Crystal	Symmetry	Case	Functional	c-axis resistivity scaling figure of merit (ρ0λ) [10⁻¹⁶ Ω m²]
Pt₃CuAl₂	P4/mmm, #123	constrained to the Rh₃CuAl₂ lattice	PBEsol	9.546
Zn₂GaAl₂	P3̄m1, #164	-	r2SCAN	6.006
SrAuZnSi₂	I4̄m2, #119	-	r2SCAN	21.26
BaPd₂P₂	P4/mmm, #123	constrained to the CaPd₂P₂ lattice	PBEsol	18.63
V₂Cu₂C	R3̄m, #166	constrained to the V₂Pd₂C lattice	r2SCAN	12.77
CaZnGe₂	R3̄m, #166	-	PBEsol	26.06
CaZn2GeSi	I-4m2	-	r2SCAN	137.6
Au₄Ag	I4/mmm, #139	-	r2SCAN	10.60